formula & space group & case & method & result \\
\hline
monoclinic Hf$_{3}$Ru$_{4}$In & C2/m & - & r²SCAN & lattice constant a 7.898 Å; lattice constant b 4.559 Å; lattice constant c 7.852 Å; density 13.14 g/cm³; mean distance to the nearest neighbour 2.746 Å; mean distance from Hf to its 8 nearest neighbours 2.779 Å \\
tetragonal Sc$_{2}$RuBi & P4/mmm & point defect Mn$_{\mathrm{Sc}}$, site fraction 1/16 & r²SCAN & lattice constant a 3.255 Å; lattice constant c 7.968 Å; mean distance from the doped site to its 13 nearest neighbours 3.096 Å; change in volume per atom -0.152 % \\